When Cu1 Rh1 Si2 Zr1 (I-4m2) is calculated with SG4 (remark: doubtful: it includes the strain energy of another functional's geometry), the formation energy is -0.85 eV/atom. We ran r²SCAN on a neutral magnesium-on-gold antisite defect in Ag1 Au1 Ba1 Mg1 (R3m) (32-atom cell, chemical potentials of the pure elements) and found that its formation energy is 1.59 eV. When a neutral native copper interstitial in Co1 Cu3 In6 (P3m1) (30-atom cell, chemical potentials of the pure elements) is calculated with r²SCAN, the formation energy is 0.99 eV. We ran r2SCAN+D3(BJ) on the Al1 Si1 Sr1 Zn2 (100) surface (I4mm) (8.5 Å thick layer) and found that its density of states within about 0.2 eV of the Fermi level is 0.380 states/eV per atom. When the (010) surface of Sr3Ir2Ga4 (C2/m) (4.5 Å film) is calculated with HSE (remark: doubtful: it includes the strain energy of another functional's geometry), the surface energy is 0.76 J/m2. When BaAuSn (Imm2) is calculated with HSE, the density of states within about 0.4 eV of the Fermi level is 0.305 states/eV per atom. We ran r2SCAN+SOC on Pd3Au4 (Immm) and found that its density of states within about 0.2 eV of the Fermi level is 0.473 states/eV per atom. We ran GGA-PBEsol on a neutral rubidium vacancy defect (next to 8 Rb and 6 Sb) in Ag1 Rb5 Sb2 (R-3m) (supercell of 32 atoms) (remark: doubtful: the moment doesn't fit the electron count, so bands are partly filled on this k-mesh) and found that its calculated widest gap near the Fermi level is 0.702 eV and its calculated gap between filled and empty levels is 0.000 eV. We ran r2SCAN+SOC on A15 V3Ge and found that its density of states within about 0.4 eV of the Fermi level is 1.195 states/eV per atom. We ran r²SCAN on substitutional oxygen on the boron site in tau-Co20Al3B6 (1 out of 6) (remark: doubtful) and found that its substitution energy is 0.49 eV. We ran GGA-PBEsol on the Al3 As5 In2 (010) surface (Cm) (8.3 Å thick layer) and found that its calculated band gap is 1.08 eV. We ran r²SCAN on the Cs1 P1 S1 Se2 (110) surface (Immm) (11.4 Å thick layer) and found that its ionization potential is 5.09 eV.